Computed values

P at the Σ9 (221)[1-10] symmetric tilt grain boundary in bcc Mo, 1.12 solute atoms per nm²
functional: DFT-PBEsol
remark: the same calculation in r2SCAN missed its lab check
most negative segregation energy among the sites, from the most stable site in bulk Mo (negative = attractive): -2.01 eV

alpha-quartz SiO2 in P3_221, No. 154, Y_Si
functional: DFT-r2SCAN
remark: this charge state isn't settled
nearest-neighbour Y–O distance, charge state +2: 2.08 Å
yttrium displacement from the lattice site in the +2 charge state: 1.72 Å